{"compound": "polar orthorhombic HfO2", "space_group": "Pca2_1", "system": "In replacing Hf (In(Hf)), charge -2, spin 1/2, about C1 symmetry, nucleus: Hf with 7 O at 2.03 to 2.29 Å, 3.67 Å from the atom with the most spin", "method": "PBEsol on HSE06 geometries", "remark": "this charge is never the stable one; the electron may be partly the host's own; the isotropic part lacks core polarization", "isotropic hyperfine coupling constant of ¹⁷⁷Hf [MHz]": 9.61, "dipolar ¹⁷⁷Hf hyperfine coupling constant T (A∥ = a_iso + 2T) [MHz]": -0.49}